First-principles data

Task: estimate the transition-state theory on r²SCAN+rVV10 (no better than guessing on published processes) result for the initial uptake of bis(ethylbenzene)molybdenum after the inhibitor acetylacetone (enol) (100 Pa; a layer with a one-molecule gap in each cell wherever it stays) on clean Mo(110) vs. a-Si3N4 bearing 4.3 NH2/nm² and 4.3 NH/nm² (precursor at 10 Pa) (remark: this method missed its lab check on sticking probabilities; first steps on ideal surfaces, not a film's selectivity; one patch of a glass that a learned potential made; the slab has a lower form; this approach missed its lab check on selectivity; uptake on Mo(110) may be too high; uptake on Si3N4 is rough).
Answer: decadic logarithm of the uptake rate ratio r(Mo(110))/r(Si3N4) at 150 °C 15.1, decadic logarithm of the uptake rate ratio r(Mo(110))/r(Si3N4) at 250 °C 12.3 and decadic logarithm of the uptake rate ratio r(Mo(110))/r(Si3N4) at 350 °C 10.5